1. LiBaLuS3 in Cmcm: r2SCAN meta-GGA NN Li–S separation 2.36 angstrom, NN Lu–S separation 2.67 angstrom, NN Ba–S separation 3.16 angstrom
2. CaCu2As2 (calcium copper arsenide) in P4/nmm: r2SCAN meta-GGA enthalpy of formation -0.58 eV/atom
3. Y2Ir4CuGa3 intermetallic in P-4m2: r2SCAN meta-GGA Bader volume averaged over Y sites 15.0 Å^3, Bader volume averaged over Ir sites 23.2 Å^3, Bader volume averaged over Cu sites 13.1 Å^3, Bader volume averaged over Ga sites 13.1 Å^3
4. Rb2NaCeF6 (rubidium sodium cerium fluoride) in I4/m: r2SCAN+U shifted to the HSE06 gap long-wavelength refractive index 1.45, high-frequency dielectric constant 2.09, index of refraction n for 589 nm light 1.45, long-wavelength refractive-index anisotropy 0.002, birefringence value (Δn) at λ = 589 nm 0.002, reciprocal dispersive power 84